With harmonic transition-state theory on rev-vdW-DF2, we obtain for the decomposition of surface-bound CH₃C(CH₂)CH₂ to surface-bound CH₃C(CH)CH₂ and hydrogen adatom on Mo(110) (remark: this method missed its lab check on barriers) a log10 of the forward rate coefficient in s⁻¹ at 200 °C of 9.1, a log10 of the forward rate coefficient in s⁻¹ at 300 °C of 9.9, a log10 of the forward rate coefficient in s⁻¹ at 400 °C of 10.5 and a log10 of the reverse rate coefficient in s⁻¹ per surface site at 300 °C, for unit coverages of the reacting species of 5.8.